Computed values

Within the RPA on formation and cohesion (on r2SCAN's orbitals), NbAg2 [P6/mmm] is found to have a cohesive energy by the RPA of 3.92 eV per atom and a formation energy by the RPA of 0.23 eV per atom.
orthorhombic iridium monosilicide was studied in the RPA on formation and cohesion (on r2SCAN's orbitals), where its cohesive energy by the RPA equals 6.50 eV per atom and its formation energy by the RPA equals -0.64 eV per atom. Measurements on it find a formation enthalpy of -133.89 kJ/mol.
Within the RPA on formation and cohesion (on r2SCAN's orbitals), LiBaN [Pnma] is found to have a cohesive energy by the RPA of 3.14 eV per atom and a formation energy by the RPA of -0.476 eV per atom.
MgZn2-type HfAl2 was studied in the RPA on formation and cohesion (on r2SCAN's orbitals), where its cohesive energy by the RPA equals 4.70 eV per atom and its formation energy by the RPA equals -0.43 eV per atom.
Within the RPA on formation and cohesion (on r2SCAN's orbitals), SrCaCuGe3 [Fmmm] is found to have a cohesive energy by the RPA of 3.54 eV per atom and a formation energy by the RPA of -0.55 eV per atom.
GaTi3N2 [P63/mmc] was studied in the RPA on formation and cohesion (on r2SCAN's orbitals), where its cohesive energy by the RPA equals 5.74 eV per atom.
Ni3Zn [I4/mmm] was studied in the RPA on formation and cohesion (on r2SCAN's orbitals), where its cohesive energy by the RPA equals 3.64 eV per atom and its formation energy by the RPA equals -0.173 eV per atom.
ScTi3N4 [Cmmm] was studied in the RPA on formation and cohesion (on r2SCAN's orbitals), where its cohesive energy by the RPA equals 6.44 eV per atom.
ZrNb7 [R-3m] was studied in the RPA on formation and cohesion (on r2SCAN's orbitals), where its cohesive energy by the RPA equals 6.79 eV per atom.
Ta6Si5 [Ibam] was studied in the RPA on formation and cohesion (on r2SCAN's orbitals), where its cohesive energy by the RPA equals 6.90 eV per atom and its formation energy by the RPA equals -0.47 eV per atom.
Within the RPA on formation and cohesion (on r2SCAN's orbitals), ScTiO [P4/nmm] is found to have a cohesive energy by the RPA of 5.70 eV per atom.
Within the RPA on formation and cohesion (on r2SCAN's orbitals), C5H10N2F2 [C2/c] is found to have a cohesive energy by the RPA of 3.99 eV per atom and a formation energy by the RPA of -0.32 eV per atom.
Within the RPA on formation and cohesion (on r2SCAN's orbitals), In3Te2 [R-3m] is found to have a cohesive energy by the RPA of 2.67 eV per atom.
Within the RPA on formation and cohesion (on r2SCAN's orbitals), Nb2SiC [P63/mmc] is found to have a cohesive energy by the RPA of 6.99 eV per atom and a formation energy by the RPA of -0.617 eV per atom.
Within the RPA on formation and cohesion (on r2SCAN's orbitals), Zr2N [P42/mnm] is found to have a cohesive energy by the RPA of 6.85 eV per atom.
iron monosilicide [Pm-3m] was studied in the RPA on formation and cohesion (on r2SCAN's orbitals), where its cohesive energy by the RPA equals 4.62 eV per atom and its formation energy by the RPA equals -0.277 eV per atom. When FeSi (P213) is measured, the formation enthalpy is -19 kcal/mol (298 K).
delafossite CuScO2 [R-3m] was studied in the RPA on formation and cohesion (on r2SCAN's orbitals), where its cohesive energy by the RPA equals 5.66 eV per atom and its formation energy by the RPA equals -2.63 eV per atom.
Within the RPA on formation and cohesion (on r2SCAN's orbitals), CaNiIn5 [P4/mmm] is found to have a cohesive energy by the RPA of 2.84 eV per atom.
Within the RPA on formation and cohesion (on r2SCAN's orbitals), B2 TiRu is found to have a cohesive energy by the RPA of 6.37 eV per atom.
Within the RPA on formation and cohesion (on r2SCAN's orbitals), Ru3PdGa4 [Pmmm] is found to have a cohesive energy by the RPA of 4.75 eV per atom and a formation energy by the RPA of -0.47 eV per atom.
Pt2Ag [P-3m1] was studied in the RPA on formation and cohesion (on r2SCAN's orbitals), where its cohesive energy by the RPA equals 4.60 eV per atom and its formation energy by the RPA equals 0.033 eV per atom.
Within the RPA on formation and cohesion (on r2SCAN's orbitals), Hf2N2S [P-3m1] is found to have a cohesive energy by the RPA of 6.85 eV per atom and a formation energy by the RPA of -1.85 eV per atom.
Al3BN4 [Cm] was studied in the RPA on formation and cohesion (on r2SCAN's orbitals), where its cohesive energy by the RPA equals 5.57 eV per atom and its formation energy by the RPA equals -1.28 eV per atom.
Within the RPA on formation and cohesion (on r2SCAN's orbitals), Al5C3N [P63/mmc] is found to have a cohesive energy by the RPA of 5.24 eV per atom and a formation energy by the RPA of -0.55 eV per atom.